DFT results

r2SCAN-D4//ωB97X-D3(BJ) predicts that gaseous Zr(SiH3)Cl3 (name: trichloro(silyl)zirconium) (remark: not checked against measurements) has an ionization energy without geometry relaxation of 9.34 eV, an adiabatic ionization energy of 8.73 eV, a vertical electron affinity (VEA) of 1.30 eV, an adiabatic electron affinity (AEA) of 1.76 eV and a VDE (anion) of 2.09 eV. B2GP-PLYP-D3(BJ)//ωB97X-D3(BJ) gives gaseous GeO2 (name: germanium dioxide) (remark: spin-contaminated) an ionization energy without geometry relaxation of 12.26 eV. B2GP-PLYP-D3(BJ)//ωB97X-D3(BJ) predicts that gaseous TiCl(NH2) (name: amidochlorotitanium) (remark: not checked against measurements) has an ionization energy without geometry relaxation of 7.36 eV and an adiabatic ionization energy of 7.15 eV. ωB97M-V//ωB97X-D3(BJ) gives gaseous PtCl4 (name: platinum tetrachloride) (remark: not checked against measurements) an ionization energy without geometry relaxation of 10.83 eV, a vertical electron affinity (VEA) of 5.23 eV, an adiabatic electron affinity (AEA) of 5.40 eV and a VDE (anion) of 5.53 eV. ωB97M-V//ωB97X-D3(BJ) gives gaseous SiOI2 (name: diiodooxosilicon) an ionization energy without geometry relaxation of 10.23 eV and an adiabatic ionization energy of 9.88 eV. ωB97M-V//ωB97X-D3(BJ) predicts that gaseous GeF2(OH)2 (name: difluorodihydroxygermane) (remark: not checked against measurements) has an ionization energy without geometry relaxation of 13.04 eV, an adiabatic ionization energy of 11.98 eV, an adiabatic electron affinity (AEA) of 0.77 eV and a VDE (anion) of 3.09 eV. r2SCAN-D4//ωB97X-D3(BJ) predicts that gaseous AlHEt2 (name: diethylhydridoaluminium) (remark: this method's mean absolute error is over its lab check's limit) has an ionization energy without geometry relaxation of 8.77 eV. ωB97M-V//ωB97X-D3(BJ) predicts that gaseous SeOF (name: fluorooxoselenium) (remark: not checked against measurements) has an ionization energy without geometry relaxation of 10.05 eV, an adiabatic ionization energy of 9.89 eV, a vertical electron affinity (VEA) of 1.50 eV and a VDE (anion) of 1.96 eV. CCSD(T)//ωB97X-D3(BJ) gives gaseous SiF(NH2)2 (name: diamidofluorosilicon) (remark: not checked against measurements) an ionization energy without geometry relaxation of 7.97 eV, an adiabatic ionization energy of 6.32 eV, a vertical electron affinity (VEA) of 0.56 eV, an adiabatic electron affinity (AEA) of 1.15 eV and a VDE (anion) of 2.20 eV. CCSD(T)//ωB97X-D3(BJ) gives gaseous MgI (name: magnesium monoiodide) (remark: not checked against measurements) an ionization energy without geometry relaxation of 7.42 eV, an adiabatic ionization energy of 7.42 eV, a vertical electron affinity (VEA) of 1.55 eV, an adiabatic electron affinity (AEA) of 1.78 eV and a VDE (anion) of 1.86 eV. r2SCAN-D4//ωB97X-D3(BJ) predicts that gaseous ClO (name: chlorine monoxide) (remark: not checked against measurements) has an ionization energy without geometry relaxation of 10.79 eV, a vertical electron affinity (VEA) of 1.89 eV and a VDE (anion) of 2.16 eV. CCSD(T)//ωB97X-D3(BJ) predicts that gaseous B(NH2) (name: amidoboron) has an ionization energy without geometry relaxation of 9.14 eV.